Computed values

At the LAK on r2SCAN geometries level, a Ga atom (bonded to 4 O; to 6 O without the defect; 2.34 Å from the defect) at an O vacancy (charge +2; the missing O was bonded to 3 In and 1 Ga; nearest metals In at 2.1 Å, Ga at 2.3 Å, In at 2.5 Å, In at 3.0 Å and Ga at 3.3 Å) in amorphous InGaZnO4 (remark: such values missed their lab check; a learned potential made the glass; includes a lasting rearrangement of the glass) shows a quadrupole coupling C_Q of ⁷¹Ga of -20.1 MHz.